Computed values

Within HSE06 without spin-orbit coupling, at 300 K, PtGeS (P213) (carriers: electrons) is found to have an n-type DOS effective mass m_d* from non-SOC HSE06 bands of 4.75 m₀.